First-principles data

* amorphous SiO2 between W(110) electrodes with 1.8 more O per nm², Si atom (bonded to 3 O at 1.65 to 1.70 Å and 2 W at 2.61 to 3.08 Å; 1.1 Å from the defect's centre; 2.4 Å into the amorphous SiO2 from the electrode's outer plane) at an O vacancy (1.7 Å into the amorphous SiO2 from the electrode's outer plane) in a stack: LAK ΔSCF on r²SCAN geometries (remark: atoms' shifts narrowly missed their lab check; one small model of the interface; the stack has a lower, rebuilt form; the oxide's binding energies are probably too high) Si 2p CEBE (zero at E_F, scale calibrated to one measured line) 101.96 eV